DFT results

[HSE06 + transition-state theory with a kT/h prefactor] threefold-coordinated Si atom with one dangling bond and three Si neighbours, near the interface between Si₂N₂O and Si(001), 1.0 Å into the Si from interface 2, total charge 0, reaction: Si-H → H in one of that atom's back bonds (remark: one path at one site in one model; this method missed its lab check): lg(k_f/s⁻¹), ZPE-corrected, at 125 °C = -7.6, lg(k_f/s⁻¹), ZPE-corrected, at 400 °C = 1.0, zero-point-corrected log10 of the reverse reaction rate in s⁻¹ at 125 °C = 10.0, zero-point-corrected log10 of the reverse reaction rate in s⁻¹ at 400 °C = 11.4
[harmonic transition-state theory on optB88-vdW//rev-vdW-DF2] reaction HCl* + O* → OH* + Cl* on Si-terminated C54-TiSi2(111) (remark: the same calculation in rev-vdW-DF2 missed its lab check on barriers; a lower minimum lies just before the saddle): base-10 logarithm of the per-site forward rate constant in s⁻¹ at 200 °C and unit coverages = 12.3, base-10 logarithm of the per-site forward rate constant in s⁻¹ at 300 °C and unit coverages = 12.2, base-10 logarithm of the per-site forward rate constant in s⁻¹ at 400 °C and unit coverages = 12.1
[r²SCAN] amorphous InGaZnO_x (In/Ga/Zn molar ratio 2/1/2), O atom (bonded to 1 In, 1 Ga and 2 Zn at 1.94 to 2.22 Å), quenched sample no. 1, free of defects (remark: such values missed their lab check; a learned potential made the glass): nuclear quadrupole coupling constant C_Q of ¹⁷O = -2.09 MHz, EFG tensor asymmetry = 0.80
[r2SCAN+rVV10//rev-vdW-DF2] fragmentation of surface-bound Al(N(CH₃)₂)3Cl into Al(N(CH₃)₂)2Cl and N(CH₃)₂ adsorbates on the aluminum-terminated (110) face of Al₃Ta (remark: this method puts whole depositions too far uphill): energy change of the surface reaction, each species adsorbed on its own = -1.05 eV
[r²SCAN] S substituting for Al at the metastable form of the coincidence interface of IrAl(110) with O-terminated α-quartz SiO2(0001), solute on an Al site 0.4 Å from the interface, one per 1.27 nm², 10:6 cell match, 0° rotation, SiO₂ strain 1.4% and -0.6% (remark: not checked against measurements; an idealized interface, with no sites tried inside the SiO2; the partner has distorted; the clean interface may be only metastable; the host has moments that may be an artifact; the solute relaxes over 1 Å off that site): E_seg relative to a substitutional site in bulk IrAl (negative if bound) = -3.05 eV
[transition-state theory on rev-vdW-DF2//r2SCAN+rVV10] Si(100)(2×1)-Cl, one Cl atop each dimer atom, etch step (*Si)GeCl3 → *SiCl + GeCl2(g) (GeCl2 leaving; once the site has reacted with 2 Cl2; Ge in place of the reacting Si atom), simulation cell with a 1.18 nm² cross-section parallel to the surface (remark: r2SCAN+rVV10 missed its lab check on barriers; includes the strain of a crowded layer): log10 of the rate constant (s⁻¹) from an intermediate at 25 °C = 8.4, log10 of the rate constant (s⁻¹) from an intermediate at 250 °C = 10.2, log10 of the rate constant (s⁻¹) from an intermediate at 600 °C = 11.3
[r²SCAN] H on O's site in a stack of monoclinic ZrO2(010) between TiN(001) electrodes, 1.8 Å from the electrode's outer plane at interface 1, at a site bonded to 1 Ti + 2 Zr, 9.2×10¹³ per cm² (remark: one site in one model): number of electrons the electrode gains from the defect, from Bader analysis = 0.27, shortest bond length of the H atom, to Ti = 1.95 Å, atoms-in-molecules (AIM) net charge on the hydrogen atom = -0.66 e
[RPBE-D3//r2SCAN+rVV10] CF2 adsorbed on aminated monoclinic HfO2(001), with 3.8 bridging NH2 and 3.8 bridging OH per nm², coverage 0.95 per nm², reacted: CHF2 (with H from the surface, on N) (remark: not checked against measurements; the surface is metastable, as it has a lower form; other products may be lower): ΔE_ads, reactive, from the gas phase (exothermic < 0) = -2.56 eV